Simulation summary

Al2Zn3Ge3N8 [No. 6]; MACE-MPA-0 (machine-learned potential); formation energy: -0.3 eV/atom
zinc silicon nitride [No. 160], -3% isotropic strain within the (10-10) plane; PET-OMAD-S (machine-learned potential); volume: 10 Å³/atom
half-Heusler SnPtHf; PET-OMat-S (machine-learned potential); lowest optical phonon at the zone centre (negative if imaginary): 143.6 cm⁻¹
GeC5 [No. 156], +2.4% isotropic strain within the (0001) plane; GFN1-xTB (tight binding); volume: 8 Å³/atom
scandium tantalate [No. 88], +3.38% [110]/[001] shear strain; r²SCAN; electron effective mass: 2.38 m_e
WCsN2F [No. 123]; GGA-PBE; volume: 15 Å³/atom
Cu3Cd3P4 [No. 111], at p = 4 GPa; DFT-LDA (remark: doubtful); density of states within about 0.2 eV of the Fermi level: 0.446 states/eV per atom
Ni2CoMgC [No. 123], +3% [100]/[001] shear strain; GGA-PBE; density of states at the Fermi level: 0.693 states/eV per atom